- isolated O adatom on Rh(111): RPBE (remark: the same calculation in r2SCAN+rVV10 missed its lab check on barriers) minimum activation energy for surface diffusion by hopping 0.437 eV
- amorphous Ga2O3, O atom (bonded to 3 Ga; 3.82 Å from the defect) at interstitial H (charge +1; as a hydroxyl; nearest metals Ga at 2.4 Å, Ga at 2.5 Å, Ga at 2.7 Å, Ga at 3.0 Å and Ga at 3.5 Å): DFT-r2SCAN (remark: not checked against measurements; a learned potential made the glass; includes a lasting rearrangement of the glass; without the cell's charged background, about 0.2 eV higher per unit of positive charge; with the core hole its sign may differ) initial-state chemical shift of the O 1s binding energy from its mean in the defect-free film -0.29 eV, O 1s binding energy shift without final-state effects, relative to the same atom in the absence of the defect 0.00 eV
- GeS₂ with an amorphous structure, reaction Ge-S + H2 → Ge-H + H-S of one molecule with one Ge-S bond, at one 2.25 Å bond picked for a low transition state, with the attacked Ge bonded to 4 S, and the leaving S to 2 Ge at an angle of 104° to the bond: r2SCAN+rVV10 (remark: barely checked against measurements; a learned potential made the glass; other bonds change too; probably about 0.2 eV too low, to judge by coupled cluster on molecules; the highest of 2 saddles; includes a lasting rearrangement of the glass; a higher saddle may lie on the way) transition-state energy relative to the gas-phase molecule and pristine glass 0.64 eV
- loss of one O atom from adsorbed CO₂ to the Ru(101̄5) surface, leaving CO* and O*, at an oxygen precoverage of 8.9 atoms per nm², 1.35 nm² cell: RPBE//rev-vdW-DF2 (remark: not checked against measurements; the layer rearranges into a higher form than its reference, and a lower one may exist; the search may have missed a lower arrangement of the layer) reaction energy with each species adsorbed separately 0.54 eV
- amorphous SiO₂ with surface densities of 2.1 OSi(CH3)3 and 2.1 OH per nm², O atom (in C2H4O; bonded to C, and to Si of the surface) of reacted MeCHO (turned into C3H7O (with CH3 from the slab, on Si)), coverage 0.69 per nm²: r2SCAN on r2SCAN+rVV10 geometries (remark: one small patch, and a learned potential made the glass; the surface is metastable, as it has a lower form; other products may be lower) ground-state Bader charge of O -1.40 e, Bader charge on O in the core-hole state, including the charge of the hole -0.80 e, Bader electrons gained by the adsorbate upon core-hole creation (overestimates the charge transfer) 0.33
- a 4-layer stack of GaS in AbbA BccB CaaC AccA stacking, sites lettered from the bottom, anions in capitals: optB86b-vdW (remark: not checked against measurements) VB edge position relative to E_vac on the upper side -5.907 eV, conduction band edge with respect to the vacuum level above the slab -4.110 eV
- elementary step SiH₃Cl* → SiH₃* + Cl* on the Si termination of NbSi₂(101̄2) at 16.3 nm⁻² F precoverage, 1.53 nm² cell: harmonic transition-state theory on RPBE//rev-vdW-DF2 (remark: the surface itself rearranges; an adsorbed state may be short-lived; it may split as it lands; the layer has a lower arrangement that the search missed; the barrier may be too high, as the path starts above the reactants' lowest state; the saddle has no imaginary mode on a rigid slab; the layer rearranges into a higher form than its reference, and a lower one may exist; may include a further rebuilding of the surface; the reactant is unbound in this method, so this means little) 200 °C forward rate constant, log10(k/s⁻¹) -38.3, 300 °C forward rate constant, log10(k/s⁻¹) -29.8, 400 °C forward rate constant, log10(k/s⁻¹) -23.9
- IM2 (aqueous Si–O cleavage by H₂PO₄⁻, Si(OSiH₃)₂(OH)-OH cluster model of SiO₂), 3 further explicit waters, etchant at 1 mol/L, associative path; at this point: adduct: B3LYP-D4/C-PCM Si-O bond distance (bond to the leaving group) 2.013 Å
- 4H-SiC (space group P63mc), vacancy of Si next to interstitial F, on the quasi-cubic site of Si, net spin 1 μB at charge -2 and 0 μB at charge -3: DFT-HSE06 (remark: such energies were too low in their lab check) E_abs for electron photoemission to the conduction band from q = -3 (vertical) 0.64 eV, vertical optical emission energy, defect to valence band, charge -3 before capture 2.51 eV
- a bilayer of α-In2Se3-type Al2Se3 (fourfold side down) on α-In2Se3-type Al2Se3 (fourfold side up) with its upper layer shifted 5/12 of the cell's long diagonal from AcBbA AcCbA stacking, sites lettered from the bottom, anions in capitals, AcBbA BaAcB is at 1/3: r2SCAN+rVV10 (remark: not checked against measurements) energy relative to AcBbA BaAcB stacking 7.35 meV per unit cell, spacing of the atomic planes bounding the van der Waals gap 3.410 Å
- Ni3Al (space group Pm-3m), N migration by the interstitial mechanism: PBEsol on rescaled r2SCAN geometries (remark: not checked against measurements; run without spin, though r2SCAN would give the crystal moments) migration energy for three-dimensional diffusion excluding zero-point energy 2.50 eV, energy barrier to diffusion in 3D with zero-point vibrational energy from r2SCAN 2.46 eV
- CuAu-I ordered InGaAs2 (space group P-4m2), S on As's site next to interstitial H, In and Ga in alternate (001) planes (the real alloy is mostly random), charge 0, Cs symmetry, local vibrational mode: the 3rd highest of 5, a bend or wag of H across its bond to Ga: DFT-r2SCAN harmonic frequency shift on replacing the defect's hydrogen with deuterium -201.3 cm^-1, H/D wavenumber ratio in the harmonic approximation on deuteration of the defect 1.406
- elemental tantalum (space group #136), boron hopping between interstitial positions, at the highest saddle for diffusion in three dimensions, B next to 5 Ta: DFT-r2SCAN minimum B-Ta distance 2.14 Å, distance from B to the nearest ideal Ta lattice site 1.78 Å, jump length of B 1.58 Å
- diamond (carbon), sulfur-vacancy complex (S_C–V_C), charge -1, spin 1/2, about D3d symmetry, nucleus: S with 6 C at 1.97 Å, part of the defect and with the most spin: PBEsol on HSE06 geometries CQ(³³S) -13.2 MHz, local spin population from Voronoi analysis 0.170 electrons
- the aqueous cleavage of the Si-N bond of Si(NHSiH3)F2-NHSiH3 (a cluster model of silicon nitride) by HF2⁻, 3 further explicit waters, etchant at 1 mol/L, associative path: ωB97M-V/C-PCM//B3LYP-D4 (remark: this method missed its lab check) Gibbs free energy of the third intermediate (adduct) relative to the separated reactants at 25 °C 10.9 kJ/mol
- reaction Ru(dmbd)(CO)3* → Ru(CH3C(CH2)C(CH2)CH2)(CO)3* + H* on Al-terminated RuAl(100) precovered with 1.2 dmbd per nm², 1.61 nm² cell, dmbd: 2,3-dimethylbutadiene: optB88-vdW//rev-vdW-DF2 (remark: the same calculation in rev-vdW-DF2 missed its lab check on clean surfaces' barriers; the barrier may be far too high, as the path may not begin at the reactant's lowest pose) activation energy from the adsorbed reactant 1.55 eV
- a-GaZnO (Ga:Zn = 1:2), Zn atom (bonded to 4 O; 3.95 Å from the defect) at an O vacancy holding two H (charge +2; as one H on metal and a hydroxyl; the missing O was bonded to 1 Ga and 3 Zn; nearest metals Ga at 1.7 Å, Zn at 2.3 Å, Zn at 2.8 Å, Zn at 3.0 Å and Zn at 3.4 Å): LAK on r2SCAN geometries (remark: such values missed their lab check; a learned potential made the glass; the sign means little, as η is near 1) electric quadrupole interaction constant C_Q(⁶⁷Zn) -39.4 MHz
- reaction Mo((CH3)3CN)2(N(CH3)2)* → Mo((CH3)3CN)2* + N(CH3)2* on Si-terminated Mo5Si3(110): optB88-vdW//rev-vdW-DF2 (remark: this method puts whole depositions too far uphill) reaction energy with each species adsorbed separately -1.38 eV
- amorphous Sc2O3, one H2 molecule, at one cell's bottleneck, in a ring of 4 Sc and 4 O atoms, centred 1.71 Å from the nearest atom of the undisturbed glass, closest contact H to O 1.76 Å: r2SCAN+rVV10 (remark: not checked against measurements; a learned potential made the glass; for the intact gas, which may also react with the glass) overall permeation barrier along the optimal minimum-energy path (MEP) through the glass, referenced to the isolated gas species 1.80 eV, overall diffusion barrier along the optimal minimum-energy path (MEP) through the glass, referenced to the lowest-energy site 1.32 eV, ZPE correction to the activation energy of permeation 0.22 eV
- GaP (F-43m) with C on 6.25% of the P sites (1.5×10²¹ cm⁻³), periodic array of neutral dopants, at the undoped r2SCAN lattice, no spin-orbit coupling: HSE06 on r2SCAN geometries (remark: not checked against measurements) dopant scattering strength for holes 0.29 eV from the band edge at scattering vector 0.81 Å⁻¹, as rms matrix element times cell volume 13 eV Å³
- bare Al(111) substrate, ordered monolayer of the phosphonic acid C6H6F9O3P (R-PO(OH)2 → RPO3H* + ½ H2, R = 1H,1H,2H,2H-perfluorohexyl), 2.9 molecules per nm², 1 per cell: r2SCAN+rVV10 on rev-vdW-DF2 geometries (remark: not checked against measurements) work function of the bare surface 4.14 eV
- a-GaZnO (Ga:Zn = 1:5), O atom (bonded to 1 Ga and 3 Zn; to 3 Zn without the defect; 2.57 Å from the defect) at an O vacancy with one H 2.8 Å away (charge -1; as H on metal; the missing O was bonded to 1 Ga and 2 Zn; the metals nearest to the vacant site are Zn at 1.5 Å, Ga at 1.6 Å, Zn at 1.9 Å, Zn at 3.2 Å and Zn at 3.5 Å): HSE06 on r2SCAN geometries (remark: such values missed their lab check; a learned potential made the glass; metals trap two of the electrons, and in HSE06 such forms are almost never as stable as charge +1; the sign means little, as η is near 1) ¹⁷O quadrupole coupling C_Q (eQV_zz/h) 2.46 MHz
- the gas-phase protolysis Al(C2H5)2(OH) + H2O → Al(C2H5)(OH)2 + C2H6: transition-state theory with Eckart tunneling on ωB97M-V//ωB97X-D3(BJ) (remark: this method missed its lab check on rates; overstated, as the saddle lies below the reactants) log₁₀[k∞(100 °C)/(cm³ molec⁻¹ s⁻¹)] -12.8, log₁₀[k∞(200 °C)/(cm³ molec⁻¹ s⁻¹)] -13.0, log₁₀[k∞(300 °C)/(cm³ molec⁻¹ s⁻¹)] -13.1, log₁₀[k∞(400 °C)/(cm³ molec⁻¹ s⁻¹)] -13.1
- first transition state in the aqueous oxidation of the Si-H bond of Si(SiH3)2F-H (a cluster model of silicon) by H2O2 with HCl, 3 further explicit waters, etchant at 1 mol/L, its parts already together, multistep oxidation; at this point: Si-O forms and H transfer: ωB97M-V/SMD//B3LYP-D4 Si–H(leaving group) Wiberg bond index 0.90, IAO atomic charge at the Si centre 0.74 e, IAO atomic charge on the departing H atom -0.16 e, WBI(Si–O, forming) 0.32
- HfZrO4 (space group Pc), Al on Hf's site next to Sc on Hf's site, polar orthorhombic phase, Hf and Zr in alternate (001) planes, charge -1, spin 1/2, about C1 symmetry, nucleus: O with 1 Al at 1.99 Å, 1 Hf at 2.05 Å and 1 Zr at 2.19 Å, 2.33 Å from the atom with the most spin: PBEsol on HSE06 geometries (remark: this charge is never the stable one) isotropic ¹⁷O hyperfine constant A_iso -32.2 MHz, A_dip(¹⁷O) (A∥ = A_iso + 2A_dip) -38.3 MHz, ¹⁷O quadrupolar coupling constant CQ -2.97 MHz, local spin population from Voronoi analysis 0.245 electrons
- gaseous Fe(CO)3(PH3), name: tricarbonyl(phosphine)iron: binary-encounter-Bethe (BEB) theory on Hartree-Fock orbitals with an ωB97M-V threshold (remark: not checked against measurements; a ground state's spin is unsure) σ_ion (total, electron impact, 8 eV) 0.161 Å², σ_ion (total, electron impact, 10 eV) 0.561 Å², σ_ion (total, electron impact, 12 eV) 0.956 Å², σ_ion (total, electron impact, 15 eV) 1.68 Å²
- fluorinated monoclinic HfO2(001), with 7.6 bridging F per nm², surface Hf atom (bonded to 4 O and 2 F, and to Br of the adsorbate; 0.9 Å below the adsorbate-free surface's top heavy atom) beside reacted HBr (split into Br (on Hf) and H (on O)), coverage 0.95 per nm²: PBEsol ΔSCF on r2SCAN+rVV10 geometries (remark: its lab check passed, but had no case like this; one of several forms of this termination; the surface is metastable, as it has a lower form; its calibration, in a metal, may not carry over; other products may be lower; less sure for a transition metal in a compound) Hf 4f7/2 binding energy (referenced to the vacuum level of the adsorbate-free surface, calibrated to one measured line) 22.58 eV
- VN (space group P-6m2), Rh migration by the vacancy mechanism, on V's site, paired with a vacancy of V: RPBE on r2SCAN geometries (remark: not checked against measurements; activation energies built on it missed their lab check) activation energy for migration within the (001) plane 2.81 eV, upper bound on the 3D migration barrier 2.81 eV, peak energy of the highest impurity–vacancy exchange step, measured from the most strongly bound impurity–vacancy pair 2.74 eV
- gaseous Ta(O)H(OiPr)2, name: hydridodiisopropoxooxotantalum: binary-encounter-Bethe (BEB) theory on G0W0 levels//ωB97X-D3(BJ) (remark: not checked against measurements) σ_ion (total, electron impact, 12 eV) 0.410 Å², σ_ion (total, electron impact, 15 eV) 2.88 Å², σ_ion (total, electron impact, 20 eV) 8.78 Å², σ_ion (total, electron impact, 30 eV) 17.5 Å², σ_ion (total, electron impact, 50 eV) 25.0 Å², σ_ion (total, electron impact, 70 eV) 26.9 Å²
- thermal ALD of Ir on Ir(211) from Ir(hfac)(CO)2, then H2O, doses: 10 Pa for 2 s then 100 Pa for 10 s, with 5 s purges, hfac: hexafluoroacetylacetonate: a mean-field microkinetic model on rev-vdW-DF2 (worse than guessing on published processes) (remark: this model missed its lab check; every site acts as a step edge in the model; the precursor already loosens a ligand as it lands; the model has no sink for the precursor's carbon, so any that stays limits growth; self-limited growth) net Ir growth per cycle at 300 °C 4.0 atoms/nm², net Ir growth per cycle at 400 °C 3.6 atoms/nm²
- Ni (space group Fm-3m), A step (close-packed, with a square microfacet) on the (111) surface, unreconstructed, one layer high, from the vicinal (223) surface with terraces 9.9 Å wide: DFT-PBEsol (remark: such dipoles came out smaller than the few measured ones) step dipole moment per repeat unit (positive when it reduces the work function) 0.133 D
- beta-trisilicon tetranitride, carbon-silicon pair (C_N–Si_N), charge -1, spin 1/2, on the N site with 3 Si at a mean 1.73 Å and the N site with 3 Si at a mean 1.73 Å, about C1 symmetry, nucleus: Si with 4 N at 1.69 to 1.74 Å, 3.05 Å from the atom with the most spin: DFT-HSE06 (remark: this charge is never the stable one; the isotropic part lacks core polarization) ²⁹Si isotropic hf coupling (Axx + Ayy + Azz)/3 -50.6 MHz, anisotropic HF interaction constant b for ²⁹Si (defined by A∥ = a + 2b) -2.28 MHz